[HISS] InGaZnO4 [P2/m], Sn on Ga's site next to W on In's site, with its cations ordered, on the In site with 6 O neighbours at a mean 2.19 Å, net spin 1 μB at charge +3 and 2 μB at charge +2 (remark: the same atoms are lower as another defect; the pair isn't bound at some charges; from an extrapolated curve; such barriers missed their lab check, and real ones can be far lower): classical electron-capture energy barrier from the crossing of the configuration-coordinate curves, initial charge +3 = 0.01 eV, classical hole capture barrier at charge +2 from the configuration coordinate diagram = 0.85 eV